Calculated properties

1. AgPd₄(010) surface (space group #71), 7.8 Å thick: HISS density of states within about 0.2 eV of the Fermi level 0.712 states/eV per atom
2. AlCo₃Hf₂(101̄0) surface (space group #194), 4.3 Å thick: DFT-PBEsol density of states within about 0.2 eV of the Fermi level 1.156 states/eV per atom
3. AgBaGaMg₂(100) surface (space group #107), 9.3 Å thick: DFT-PBEsol density of states within about 0.2 eV of the Fermi level 0.775 states/eV per atom
4. Hf2AlB6, (10-10) film, about 9 Å thick ({11-20} on the underlying hexagonal axes): WC+SOC density of states within about 0.2 eV of the Fermi level 0.368 states/eV per atom
5. GaInIr₂(110) surface (space group #123), 12.6 Å thick: OFR2 density of states within about 0.2 eV of the Fermi level 0.535 states/eV per atom
6. CoFe₅Ni₄ (space group #83): DFT-HSE06 density of states within about 0.2 eV of the Fermi level 0.265 states/eV per atom, spin polarisation near the Fermi level -20.08 %, largest spin moment on one atom 3.319 μB
7. MnCo (space group Pmma): r2SCAN+SOC density of states within about 0.2 eV of the Fermi level 0.847 states/eV per atom
8. dizirconium silicide (space group #139): DFT (LDA) density of states within about 0.2 eV of the Fermi level 0.580 states/eV per atom
9. SeSnTe(110) surface (space group #12), 15.1 Å thick: DFT-PBEsol density of states within about 0.2 eV of the Fermi level 0.406 states/eV per atom
10. Ir₅Sc₄Ti (space group #123): HSEsol (remark: doubtful) density of states within about 0.2 eV of the Fermi level 0.297 states/eV per atom
11. HfSiTa, (001) thin film, about 7 Å thick, orientation given in the ordered crystal's axes, with zirconium in place of the outermost hafnium: DFT-r2SCAN density of states within about 0.2 eV of the Fermi level 0.663 states/eV per atom
12. Ga₃MnNi₂ (space group #123): DFT-PBEsol density of states within about 0.2 eV of the Fermi level 0.420 states/eV per atom, spin polarisation near the Fermi level -1.74 %, largest spin moment on one atom 2.243 μB